DFT results

We ran LDA on InAl$_3$C$_3$ (No. 187) and found that its lattice parameter a is 3.376 angstrom and its lattice parameter c is 9.359 angstrom.